Calculated properties

crystal; symmetry; method; result
La₅Pd₆In₁₁; No. 65; r²SCAN; "plasma frequency ωp 2.22 eV; root mean square (RMS) electron velocity on the Fermi surface 3.79 ×10⁵ m/s; electrical resistivity times electron MFP 41.3 ×10⁻¹⁶ Ω m²; min. plasma freq. 1.44 eV; highest plasma frequency ωp in any direction 3.11 eV; ρλ along the most favorable axis 23.3 ×10⁻¹⁶ Ω m²"
LaRhPt; No. 74; r²SCAN; "plasma frequency ωp 3.78 eV; root mean square (RMS) electron velocity on the Fermi surface 3.98 ×10⁵ m/s; electrical resistivity times electron MFP 14.3 ×10⁻¹⁶ Ω m²; min. plasma freq. 3.69 eV; highest plasma frequency ωp in any direction 3.86 eV; ρλ along the most favorable axis 13.8 ×10⁻¹⁶ Ω m²"
Y₂MnNi₄Ge₃; No. 115; r²SCAN; "plasma frequency ωp 2.75 eV; root mean square (RMS) electron velocity on the Fermi surface 2.72 ×10⁵ m/s; electrical resistivity times electron MFP 18.9 ×10⁻¹⁶ Ω m²; min. plasma freq. 1.54 eV; highest plasma frequency ωp in any direction 3.19 eV; ρλ along the most favorable axis 14.2 ×10⁻¹⁶ Ω m²"
Ti₂TaSb; No. 40; r²SCAN; "plasma frequency ωp 2.82 eV; root mean square (RMS) electron velocity on the Fermi surface 2.55 ×10⁵ m/s; electrical resistivity times electron MFP 17.2 ×10⁻¹⁶ Ω m²; min. plasma freq. 2.74 eV; highest plasma frequency ωp in any direction 2.88 eV; ρλ along the most favorable axis 16.6 ×10⁻¹⁶ Ω m²"
ZrTiCSe; P-6m2; r²SCAN; "plasma frequency ωp 2.59 eV; root mean square (RMS) electron velocity on the Fermi surface 4.05 ×10⁵ m/s; electrical resistivity times electron MFP 35.0 ×10⁻¹⁶ Ω m²; min. plasma freq. 2.06 eV; highest plasma frequency ωp in any direction 2.81 eV; ρλ along the most favorable axis 29.0 ×10⁻¹⁶ Ω m²"
Mg₇Au; No. 225; r²SCAN; "plasma frequency ωp 7.14 eV; root mean square (RMS) electron velocity on the Fermi surface 9.87 ×10⁵ m/s; electrical resistivity times electron MFP 10.2 ×10⁻¹⁶ Ω m²"
Ta₂NbRh₃; No. 123; r²SCAN; "plasma frequency ωp 7.08 eV; root mean square (RMS) electron velocity on the Fermi surface 6.48 ×10⁵ m/s; electrical resistivity times electron MFP 6.63 ×10⁻¹⁶ Ω m²; min. plasma freq. 6.81 eV; highest plasma frequency ωp in any direction 7.21 eV; ρλ along the most favorable axis 6.23 ×10⁻¹⁶ Ω m²"
HfPdIn; P-62c; r²SCAN; "plasma frequency ωp 1.51 eV; root mean square (RMS) electron velocity on the Fermi surface 2.15 ×10⁵ m/s; electrical resistivity times electron MFP 50.0 ×10⁻¹⁶ Ω m²; min. plasma freq. 0.95 eV; highest plasma frequency ωp in any direction 2.24 eV; ρλ along the most favorable axis 25.0 ×10⁻¹⁶ Ω m²"
Rh₂PdSn₂; No. 127; r²SCAN; "plasma frequency ωp 4.27 eV; root mean square (RMS) electron velocity on the Fermi surface 5.68 ×10⁵ m/s; electrical resistivity times electron MFP 16.3 ×10⁻¹⁶ Ω m²; min. plasma freq. 3.87 eV; highest plasma frequency ωp in any direction 4.96 eV; ρλ along the most favorable axis 12.2 ×10⁻¹⁶ Ω m²"
LaNiRhSb₂; No. 129; r²SCAN; "plasma frequency ωp 3.07 eV; root mean square (RMS) electron velocity on the Fermi surface 4.67 ×10⁵ m/s; electrical resistivity times electron MFP 26.8 ×10⁻¹⁶ Ω m²; min. plasma freq. 2.38 eV; highest plasma frequency ωp in any direction 3.37 eV; ρλ along the most favorable axis 21.7 ×10⁻¹⁶ Ω m²"
Ag4Mo2O9; P-1; r²SCAN; "plasma frequency ωp 1.46 eV; root mean square (RMS) electron velocity on the Fermi surface 1.93 ×10⁵ m/s; electrical resistivity times electron MFP 51.3 ×10⁻¹⁶ Ω m²; min. plasma freq. 0.35 eV; highest plasma frequency ωp in any direction 2.25 eV; ρλ along the most favorable axis 22.6 ×10⁻¹⁶ Ω m²"
CaLaAg; P-62m; r²SCAN; "plasma frequency ωp 1.72 eV; root mean square (RMS) electron velocity on the Fermi surface 1.84 ×10⁵ m/s; electrical resistivity times electron MFP 34.1 ×10⁻¹⁶ Ω m²; min. plasma freq. 1.63 eV; highest plasma frequency ωp in any direction 1.90 eV; ρλ along the most favorable axis 27.3 ×10⁻¹⁶ Ω m²"